DFT results

With r2SCAN+rVV10, we obtain for Ac₄PbSe₃ (I4/mmm) a density of 8.34 g/cm³, an energy above competing phases of -1 meV/atom, a cohesive energy of 5.17 eV/atom and a states at Fermi level of 0.37 per eV per atom.

With r2SCAN+rVV10, we obtain for NiVTe2 (P-3m1) a volume of 20.9 Å³ per atom.

Calculations on NiGa35N36 (P3m1) with r2SCAN yield a net magnetic moment of 0.00 μB per atom.

With the study of a defect in DD-RSH-CAM (with r2SCAN+rVV10's lattice and size correction), we obtain for interstitial Ga in PbGe2I6 (R-3m) a defect's donor level by DD-RSH-CAM, below the conduction-band bottom of 0.63 eV, a defect's acceptor level by DD-RSH-CAM, above the valence-band top of 2.16 eV and a defect's deepest level by DD-RSH-CAM, from the nearer band edge of 1.03 eV.

Calculations on Sn₁₅TiTe₁₆ (Im3̄m) with r2SCAN+rVV10 (remark: the magnetic order is undecided) yield a net magnetic moment of 0.06 μB per atom.

With HSE06, we obtain for Zr8O2N3 (C2/m) a formation energy of -1.73 eV per atom.

Calculations on clinosafflorite (CoAs₂) with r2SCAN yield a bulk modulus of 142 GPa.

Calculations on Cu₁₅MgLa₁₆Sb₃₂ (I4̄2m) with r2SCAN+rVV10 yield a density of 7.39 g/cm³, an energy above competing phases of 2 meV/atom, a cohesive energy of 4.30 eV/atom and a states at Fermi level of 0.29 per eV per atom.

With r2SCAN+rVV10, we obtain for the (110) surface plane of AlMg₂AgS₄ (I4̄2m) a surface energy of 0.76 J/m².

In the lab, Al2Te3 (phase not stated) shows a band gap of 2.5 eV. Calculations on Al2Te3 (Cc) with G0W0@r2SCAN yield a calculated band gap by G0W0 of 2.57 eV.

With r2SCAN, we obtain for the (110) surface plane of pyrochlore Pt₂Bi₂O₇ (remark: may be polar) a surface energy of 1.00 J/m².

Calculations on the (0001) surface plane of 4Ha-TaSe₂ with r2SCAN+rVV10 yield a surface energy of 0.19 J/m².